First-principles data

r2SCAN+rVV10 gives a free-standing (010) slab of nonpolar orthorhombic (Pbcn) ZrO₂ with 8 cation layers (indices defined for lattice constants 5.0, 5.6, 5.2 Å, nothing adsorbed) (remark: not checked against measurements; the Pbcn crystal isn't quite a minimum; the film left that phase as it relaxed, and what it became depends on the search) an excess normal force per unit width per face along the 5.03 Å cell edge (positive in tension) of 0.84 N/m, a surface excess stress per side of the slab, at right angles to the 5.03 Å cell axis (negative if compressive) of 7.15 N/m and an abs. excess shear stress (per face, along the 5.03 Å cell axis) of 5.53 N/m.